Calculated properties

r²SCAN with HSE06 band edges gives Pt substituting for Al in ordered In0.25Al0.75As (space group P-43m) (chemically ordered alloy) a highest stable defect charge state of 1 e and a minimum stable charge q_min of -2 e. LAK on r²SCAN geometries predicts that the P-4m2 phase of InAlP2 in which magnesium substitutes for 12.5% of the indium atoms (1.4×10²¹ dopants per cm³) (ordered alloy, periodically repeated neutral dopants, lattice constants fixed at the undoped r2SCAN values, no SOC) (remark: the same calculation in HSE06 missed its lab check) has an optical effective mass m*_opt (undoped host, rigid bands, same hole concentration) of 0.733 mₑ and a bare plasma frequency ω_p of the pristine host under rigid-band p-type doping to the same carrier density of 1.60 eV. r2SCAN gives a Zn atom (bonded to 5 O; 3.18 Å from the defect) at interstitial H (charge -1; as H on metal; nearest metals In at 1.8 Å, In at 1.9 Å, Zn at 2.8 Å, Ga at 2.9 Å and Zn at 3.2 Å) in amorphous In-Ga-Zn oxide (In:Ga:Zn = 5:1:3) (remark: not checked against measurements; a learned potential made the glass; usually not the lowest form at this charge; without the cell's charged background, about 0.2 eV higher per unit of positive charge; with the core hole its sign may differ) a Zn 1s BE shift (initial state only) vs. mean Zn BE of the defect-free film of -0.04 eV and a Zn 1s binding energy shift without final-state effects, relative to the same atom in the absence of the defect of 0.17 eV. HISS gives interstitial H in the near-interface region of the Al2O3/Al0.25Ga0.75N(0001) system (N-face (000-1) Al0.25Ga0.75N against a-Al2O3, interface 2, 4.6 Å into the amorphous side, neighbours 1 O (charge +1) or 1 Al (charge -1)) (remark: one site in one model; its depth differs with its charge; the same calculation in HSE06 missed its lab check) a thermodynamic charge-state transition energy (+1/-1) from the valence band top of Al0.25Ga0.75N of 3.66 eV. harmonic transition-state theory on RPBE//rev-vdW-DF2 gives the SiHCl3* → SiHCl2* + Cl* step on Si-terminated CoSi2(111) at a PF3 precoverage of 1.8 nm⁻² (supercell area of 1.12 nm²) a log10 of the reverse rate constant in s⁻¹ at 300 °C, per site at unit coverages of -2.8 and a log10(reaction probability per collision from the gas) at 300 °C, site blocking by the layer ignored of -19.1. rev-vdW-DF2 gives an ordered monolayer of the sulfonic acid C8H18O3S (R-SO3H → RSO3* + ½ H2, R = octyl) on pristine Pt(111) (Γ = 5 molecules nm⁻², 1/cell) (remark: this kind of calculation missed its lab check; such changes were mostly too negative; includes a rearrangement of the surface) a change in work function after coating (Δφ) of -2.46 eV. PW6B95-D3(BJ)//ωB97X-D3(BJ) gives the gas-phase reaction SiHI2OH + H2O → SiI2(OH)2 + H2 (remark: the same calculation in ωB97M-V missed its lab check on activation energies) a singlet TS enthalpy relative to isolated reactants (T = 298 K) of 126.7 kJ/mol. harmonic transition-state theory on rev-vdW-DF2 predicts that the cleavage of HCOOH* into CHOH* and O* on the (0001) face of ruthenium predosed with 1.3 chd per square nanometre (1.59 nm² cell, chd: 1,3-cyclohexadiene) (remark: this method missed its lab check on clean surfaces' barriers; an adsorbed state may be short-lived; the search may have missed a lower arrangement of the layer) has a log10 of the reverse rate constant in s⁻¹ at 300 °C, per site at unit coverages of 1.7.